1. Tl2Cu2TiS4 [P42/mcm]: r2SCAN average atomic basin volume of thallium from Bader analysis 29.0 Å^3, average atomic basin volume of copper from Bader analysis 13.6 Å^3, average atomic basin volume of titanium from Bader analysis 9.4 Å^3, average atomic basin volume of sulfur from Bader analysis 26.3 Å^3
2. La₃NiRh₆Pt₂ [R-3m, No. 166]: r2SCAN average atomic basin volume of lanthanum from Bader analysis 19.6 Å^3, average atomic basin volume of nickel from Bader analysis 14.0 Å^3, average atomic basin volume of rhodium from Bader analysis 17.6 Å^3, average atomic basin volume of platinum from Bader analysis 18.6 Å^3
3. ZnFe₂AsO₄ [C2/c, No. 15]: r²SCAN+U average atomic basin volume of zinc from Bader analysis 10.5 Å^3, average atomic basin volume of iron from Bader analysis 9.6 Å^3, average atomic basin volume of arsenic from Bader analysis 14.5 Å^3, average atomic basin volume of oxygen from Bader analysis 11.7 Å^3
4. Na₂CuAuTe₂ [P-6m2, No. 187]: r²SCAN+rVV10 average atomic basin volume of sodium from Bader analysis 9.9 Å^3, average atomic basin volume of copper from Bader analysis 20.5 Å^3, average atomic basin volume of gold from Bader analysis 29.6 Å^3, average atomic basin volume of tellurium from Bader analysis 39.2 Å^3
5. C₄H₅IN₄O₂ [P-1, No. 2]: r²SCAN+rVV10 average atomic basin volume of carbon from Bader analysis 8.8 Å^3, average atomic basin volume of hydrogen from Bader analysis 6.3 Å^3, average atomic basin volume of oxygen from Bader analysis 15.8 Å^3, average atomic basin volume of nitrogen from Bader analysis 10.6 Å^3, average atomic basin volume of iodine from Bader analysis 42.0 Å^3
6. MgPt₂ [Cmcm, No. 63]: r2SCAN average atomic basin volume of magnesium from Bader analysis 5.1 Å^3, average atomic basin volume of platinum from Bader analysis 20.6 Å^3
7. Th3P4-type Th₃As₄: r²SCAN+rVV10 average atomic basin volume of thorium from Bader analysis 22.1 Å^3, average atomic basin volume of arsenic from Bader analysis 27.1 Å^3
8. Am₂(CN₂)₃ [C2/m, No. 12]: r2SCAN average atomic basin volume of americium from Bader analysis 18.6 Å^3, average atomic basin volume of carbon from Bader analysis 6.2 Å^3, average atomic basin volume of nitrogen from Bader analysis 16.0 Å^3
9. ZrO(SO4) [Pnma]: r2SCAN average atomic basin volume of zirconium from Bader analysis 10.5 Å^3, average atomic basin volume of sulfur from Bader analysis 3.4 Å^3, average atomic basin volume of oxygen from Bader analysis 17.2 Å^3
10. Ba8Sn2Bi [C2/m]: r2SCAN average atomic basin volume of barium from Bader analysis 42.3 Å^3, average atomic basin volume of tin from Bader analysis 64.3 Å^3, average atomic basin volume of bismuth from Bader analysis 67.6 Å^3
11. K₂PbThS₄ [P2/m, No. 10]: r²SCAN+rVV10 average atomic basin volume of potassium from Bader analysis 21.3 Å^3, average atomic basin volume of lead from Bader analysis 25.0 Å^3, average atomic basin volume of thorium from Bader analysis 21.3 Å^3, average atomic basin volume of sulfur from Bader analysis 34.0 Å^3
12. CaAu4Zn2Ga [R-3m]: r2SCAN average atomic basin volume of calcium from Bader analysis 13.7 Å^3, average atomic basin volume of gold from Bader analysis 23.7 Å^3, average atomic basin volume of zinc from Bader analysis 14.2 Å^3, average atomic basin volume of gallium from Bader analysis 12.3 Å^3